harmonic transition-state theory on rev-vdW-DF2 run on elementary step *Al(Me-amd)I2 → *Al(Me-amd)I + *I on Al3Sc(111) (Al/Sc-terminated), Me-amd: N,N'-dimethylacetamidinate (remark: this method missed its lab check on barriers; an adsorbate has partly split) finished: log10 k_fwd (s⁻¹) at 200 °C = 11.3, log10 k_fwd (s⁻¹) at 300 °C = 11.5, log10 k_fwd (s⁻¹) at 400 °C = 11.6